DFT results

Be<sub>2</sub>Cd<sub>3</sub>SSe<sub>4</sub> (No. 119), -1.5% biaxial strain in the (001) plane by r2SCAN => electron band mass 0.16 m₀
F<sub>2</sub>KO<sub>8</sub>RbSe<sub>2</sub> (No. 1), -3% biaxial strain in the (010) plane by HSEsol => calculated smallest direct gap 5.212 eV
FeTe<sub>4</sub>V<sub>4</sub> (No. 87) by r2SCAN => maximum local spin moment 2.309 μ_B
O<sub>7</sub>Ti<sub>2</sub>Tl<sub>2</sub> (No. 12) by HSE06 => calculated energy band gap 3.24 eV
FHfN (No. 166) by r2SCAN => volume 11.5 Å³/atom
Ti5ZnPb2 (I4/mmm), on the lattice of Ti5ZnGa2 by r2SCAN => mean NN distance 2.724 Å, average distance from the Pb site to its 12 nearest neighbors 2.903 Å
GaScZn (No. 189) by BEEF-vdW => formation energy per atom -0.42 eV atom⁻¹
Ge<sub>4</sub>NiPt<sub>3</sub>Zr<sub>4</sub> (No. 6) by PET-OMat-S (machine-learned potential) => B<sub>0</sub> 160 GPa
CuFePd<sub>3</sub> (No. 63) by r²SCAN+rVV10 => density of states N(E) averaged over approximately E<sub>F</sub> ± 0.2 eV 0.451 states/eV per atom, DOS spin polarization near E<sub>F</sub> -41.02 %, maximum local spin moment 3.505 μ_B
CoRu (No. 164) by HSE06 (remark: doubtful) => volume 13.3 Å³/atom
ilmenite-type zinc metatitanate (No. 148), +1% uniaxial strain along [0001] by HSE06 => electron band mass 2.63 m₀
FeIr<sub>2</sub>Zn (No. 123) by optB88-vdW => net magnetization 0.00 μB/atom
CdO<sub>8</sub>SrW<sub>2</sub> (No. 82) by TPSS => formation energy per atom -2.17 eV atom⁻¹
Sc4In3N7 (I4mm) by PET-OMat-S+D3(BJ) (machine-learned potential) => volume 11.9 Å³/atom
Ba<sub>5</sub>C<sub>6</sub>Y (No. 12), at 3 GPa by PBEsol (remark: doubtful: the result may have an error that comes from the set-up or the analysis) => longest Ba–X distance (X = first-shell neighbor) 3.031 Å
K<sub>3</sub>SiTe<sub>3</sub> (No. 12) by PBEsol => B<sub>0</sub> 16 GPa
Hf3ZrSe3Te5 (P3m1) by rev-vdW-DF2 => density of states N(E) averaged over approximately E<sub>F</sub> ± 0.4 eV 0.274 states/eV per atom
NiRu<sub>2</sub> (No. 63) by r2SCAN => density of states N(E) averaged over approximately E<sub>F</sub> ± 0.2 eV 1.065 states/eV per atom, G<sub>Hill</sub> 144.6 GPa, modulus of elasticity (Hill average) 372.7 GPa, Poisson's ratio (Hill) 0.289, longitudinal sound velocity v<sub>l</sub> (polycrystalline) 6.516 km/s, polycrystalline transverse sound velocity 3.550 km/s
Cu<sub>2</sub>FeNi<sub>8</sub> (No. 12) by EAM (force field) => B<sub>0</sub> 162 GPa
Ga<sub>5</sub>SnSr<sub>5</sub> (No. 187) by WC (remark: doubtful: it includes the strain energy of another functional's geometry) => formation energy per atom -0.52 eV atom⁻¹
KSTl (No. 62) by MS-PBEl => electron band mass 0.77 m₀
BGaN<sub>2</sub> (No. 156), +2% biaxial strain in the (0001) plane, other dimensions held by LDA => harmonic average of the effective mass of holes over crystal directions 0.701 m₀, E<sub>strained</sub> − E<sub>unstrained</sub> 12.05 meV/atom, average in-plane stress (tensile positive) 10.96 GPa
CaGa (Pnma) by r2SCAN => volume 26.3 Å³/atom
In2AlSb3 (Fmmm) by HSE06 => calculated energy band gap 0.00 eV
Co<sub>4</sub>GeSi<sub>3</sub>V<sub>2</sub> (No. 38) by HSE06 => formation energy per atom -0.18 eV atom⁻¹
NbSSe<sub>5</sub>Ti<sub>2</sub> (No. 156), +3% biaxial strain in the (0001) plane by rev-vdW-DF2 => density of states N(E) averaged over approximately E<sub>F</sub> ± 0.2 eV 0.491 states/eV per atom, E<sub>strained</sub> − E<sub>unstrained</sub> 15.67 meV/atom, average in-plane stress (tensile positive) 3.809 GPa
CoFe<sub>8</sub>Pt<sub>3</sub> (No. 10) by PET-OMat-S (machine-learned potential) => wavenumber of the lowest-lying optical phonon at the Brillouin zone centre (negative if imaginary) 33.08 cm-1
CaNiSi2 (P63/mmc), +1% uniaxial strain along [0001] by mTASK => density of states N(E) averaged over approximately E<sub>F</sub> ± 0.2 eV 0.254 states/eV per atom
MgS<sub>3</sub>Si (No. 15) by MACE-MPA-0 (machine-learned potential) => volume 20.3 Å³/atom
C<sub>12</sub>H<sub>20</sub>CoN<sub>2</sub>O<sub>12</sub> (No. 12) by r²SCAN+SOC => maximum local spin moment 2.748 μ_B, maximum absolute local orbital moment 0.073 μ_B
NpPt (Cmcm), +3% biaxial strain in the (001) plane by r2SCAN => net magnetization 2.08 μB/atom
Mg2Cd2HgTe5 (Cm), -2% biaxial strain in the (001) plane by LDA => electron band mass 0.09 m₀